{"compound": "Co2Fe", "space_group": "C2/c, monoclinic", "method": "PBEsol+DMFT", "largest lasting moment of a d shell in the paramagnet [μB]": 1.299, "largest instantaneous moment of a d shell [μB]": 2.195, "mass enhancement of the quasiparticles": 2.204}
{"compound": "BaIn2TeSe3", "space_group": "C2, monoclinic", "system": "biaxial ε_∥ = -1%, (100) plane", "method": "r2SCAN", "static dielectric constant": 11}
{"compound": "Cs2LiInI4", "space_group": "P2/m, monoclinic", "method": "CAM-B3LYP", "computed smallest direct gap [eV]": 6.161}
{"compound": "Pd3Mg", "space_group": "R-3m, rhombohedral", "method": "r²SCAN-L", "density of states within about 0.4 eV of the Fermi level [states/eV per atom]": 0.826}